First-principles data

BiScO4 [P2/c]
functional: r2SCAN
r2SCAN phonon thermal conductivity in the a direction at 300 K from Boltzmann transport theory: 11.58 W m⁻¹ K⁻¹
b-axis lattice thermal conductivity at 300 K from the Boltzmann transport equation with r2SCAN: 10.09 W m⁻¹ K⁻¹
r2SCAN BTE lattice thermal conductivity along c at 300 K: 12.40 W m⁻¹ K⁻¹
κ-weighted median phonon MFP (r2SCAN, BTE, 300 K): 83.0 nm
lattice contribution to the thermal conductivity at 300 K (directional average, single isotope per element, r2SCAN + BTE): 11.37 W m⁻¹ K⁻¹
4-phonon to total scattering rate ratio for heat-carrying modes (phonon BTE, r2SCAN, 300 K): 2.8 %